First-principles data

compound; symmetry; theory; remark; alloy formation enthalpy from the Fd-3m parent compounds Si3N4 and Sn3N4 [meV per atom]
SnSi5N8; F-43m; DFT-LDA; doubtful: it includes the strain energy of another functional's geometry; 55.68